DFT results

Task: estimate the at 0 K, r²SCAN+rVV10 result for CsGa3(SeO3)2F6 (space group P63mc).
Answer: maximum clamped Pockels coefficient r^S 1.16 pm/V, max. n³r^S 4.9 pm/V and n³r^S/ε in the optimum orientation (ε ∥ applied field) 0.80 pm/V